Calculations on GeSnO4 in No. 65 with vdW-DF (remark: doubtful: it includes the strain energy of another functional's geometry) yield an E_f of -1.39 eV/atom.

Calculations on Sn2Si3Ge5 in No. 5 with GGA-PBEsol yield a harmonic average of the effective mass of holes over crystal directions of 0.083 m_0.

Calculations on magnesium nickel chromium oxide (MgNiCr2O8) in No. 12 with MACE-MPA-0 (machine-learned potential) yield a K0 of 64 GPa.

When undoped Mg2SiO4 (forsterite, Pnma) is measured, the band gap is 8.4 eV (single crystal). With GGA-PBEsol, we obtain for Cu_Mg (site 1 of 3) in wadsleyite (magnesium orthosilicate) in No. 74 (1/8 substitution) a calculated largest energy gap near the Fermi level of 2.899 eV and a calculated HOMO-LUMO energy gap ΔEHL of 0.152 eV.

When bulk TiSi2 (C49, Cmcm) is measured, the band gap is 0 eV (metallic, no gap). Calculations on the (001) surface plane of C49 titanium disilicide in No. 63 (12.5-Å-thick slab) with rev-vdW-DF2 yield a calculated bandgap of 0.00 eV.

With GGA-PBEsol, we obtain for the (110) surface plane of niobium arsenide (NbAs) in No. 109 (3.6-Å-thick slab) a work function of 4.35 eV.

Calculations on YInSc4Al4N10 in No. 2 with GGA-PBE yield an effective mass of electrons of 0.44 m_0.

With PBE+D3(BJ), we obtain for Zr_Al (next to 2 Br, 1 Cl and 1 P) in Al2PCl2Br in No. 10 (1/8 substitution) a net spin magnetisation per cell of 1 μB and a max. atomic spin moment ms of 0.388 μB.